compound  symmetry  method  formation energy per atom [eV/atom]
Er₃Cu₄Sn₄  Immm  r2SCAN  -0.5